DFT results

Ga4Al2P3As3 in P-4m2 was studied in DFT-PBEsol, where its ΔEf equals -0.4 eV atom⁻¹. Ag2LiAsSe4 in I-4 was studied in SevenNet-0 (machine-learned potential), where its ΔEf equals -0.3 eV atom⁻¹. Within DFT (r2SCAN), Ga2AsTe in R-3m is found to have a ΔEf of -0.1 eV atom⁻¹. Within r2SCAN+D3(BJ)-ATM, Ba2LaBiO6 in C2/m is found to have a ΔEf of -2.6 eV atom⁻¹. Within TM, PtIrCu2 in Fm-3m is found to have a ΔEf of 0.2 eV atom⁻¹. ordered CdS0.125Se0.875 in P3m1 was studied in DFT (r2SCAN), where its ΔEf equals -0.8 eV atom⁻¹. Co5Pt in Cmmm was studied in rVV10 (remark: doubtful: it includes the strain energy of another functional's geometry), where its ΔEf equals 0.0 eV atom⁻¹. Within DFT (r2SCAN), Ga2AlB2Sb5 in R3m is found to have a ΔEf of 0.1 eV atom⁻¹. Within hybrid DFT (HSE06), ScSbS in P4/nmm is found to have a ΔEf of -1.3 eV atom⁻¹. Within hybrid DFT (HSE06), WCo in P4/mmm (remark: doubtful: it includes the strain energy of another functional's geometry) is found to have a ΔEf of 0.5 eV atom⁻¹. Within hybrid DFT (HSE06), Sc2Au2CuAg in I4/mmm is found to have a ΔEf of -0.6 eV atom⁻¹. SnCdS2 in P-3m1 was studied in DFT (r2SCAN), where its ΔEf equals -0.5 eV atom⁻¹. Within mBEEF, WPt2S2Se4 in P3m1 (remark: doubtful: it includes the strain energy of another functional's geometry) is found to have a ΔEf of -0.3 eV atom⁻¹. Al5N4As in I-4m2 was studied in DFT (LDA) (remark: doubtful: it includes the strain energy of another functional's geometry), where its ΔEf equals -1.4 eV atom⁻¹. Within WC, Cu2ZnGeS3Te in Cm (remark: doubtful: it includes the strain energy of another functional's geometry) is found to have a ΔEf of -0.4 eV atom⁻¹. InGaAlP3 in Cc was studied in DFT (LDA), where its ΔEf equals -0.4 eV atom⁻¹.